hybrid DFT (HSE06) run on RuRh2In [Fm-3m] finished: density of states within about 0.2 eV of the Fermi level = 0.363 states/eV per atom, spin polarisation near the Fermi level = -24.97 %, largest spin moment on one atom = 2.768 μB
WC run on Cu2 Rh1 W1 [P4/mmm, tetragonal] finished: density of states within about 0.2 eV of the Fermi level = 1.106 states/eV per atom, mean Fermi velocity = 3.014 10⁵ m/s
DFT (r2SCAN) run on Cu2 Ir1 [C2/m, monoclinic] finished: density of states within about 0.2 eV of the Fermi level = 1.119 states/eV per atom
DFT (LDA) run on Mn1 Nb2 V1 [Fm-3m, cubic] finished: density of states within about 0.2 eV of the Fermi level = 1.011 states/eV per atom, mean Fermi velocity = 4.466 10⁵ m/s